1. BiAlNb (Cc, no. 9): LDA (remark: doubtful: it includes the strain energy of another functional's geometry) E_f 0.05 eV/atom
2. tetragonal lithium indium oxide, (001) plane strained biaxially by +2.4%: SCAN energy relative to the unstrained structure 7.892 meV/atom, half-trace of the in-plane stress tensor (compression negative) 5.202 GPa
3. tungsten diselenide, isolated sheet: PBE+rVV10L electron affinity (EA) 3.51 eV
4. ordered Sn0.5Ge0.25Si0.25 (R3m, no. 160): PBE density of states within about 0.2 eV of the Fermi energy 0.179 states/eV per atom, average Fermi velocity 4.637 10⁵ m/s
5. ZnCo3Rb4F12 (Cmmm, no. 65): r2SCAN magnetic moment 0.15 Bohr magnetons per atom
6. ordered PbS0.6Te0.4 (R-3m, no. 166): vdW-DF-cx E_f -0.59 eV/atom
7. GaInPAs (R3m, no. 160): PET-OMat-S (machine-learned potential) lowest Γ-point phonon frequency excluding acoustic modes (imaginary reported as negative) 53.73 cm^-1
8. FeTiO4 (C222, no. 21), uniaxial strain ∥ [110]: +0.75%: PBEsol density of states within about 0.4 eV of the Fermi energy 0.410 states/eV per atom, highest spin magnetic moment among all atomic sites 2.148 μ_B, energy relative to the unstrained structure 0.191 meV/atom, uniaxial tensile stress (negative in compression) 1.101 GPa
9. GaFe2 (Cmmm, no. 65): MS2 magnetic moment 0.00 Bohr magnetons per atom
10. ordered AlSb0.25As0.75 (P-43m, no. 215), +2.25% biaxial strain parallel to (001), zero out-of-plane strain: PBEsol energy relative to the unstrained structure 11.02 meV/atom, half-trace of the in-plane stress tensor (compression negative) 3.093 GPa
11. Ir2MoSi6 (P-3m1, no. 164), P = 5 GPa: PBE V/N 15.3 Å³/atom
12. MgCdZn2Se4 (Amm2): PBE (remark: doubtful: it includes the strain energy of another functional's geometry) E_f -0.73 eV/atom
13. HfLaNO2 (Pmma, no. 51): r2SCAN electron effective mass 0.56 m_e
14. ordered CdSe0.5Te0.5 (P-4m2, no. 115): PBEsol relative total energy (P3m1 phase taken as zero) -4.17 meV/atom
15. Al2HgSiO6 (P-3m1, no. 164): rSCAN electron effective mass 0.31 m_e
16. zinc-blende technetium mononitride: TPSS density of states within about 0.2 eV of the Fermi energy 0.558 states/eV per atom, average Fermi velocity 2.194 10⁵ m/s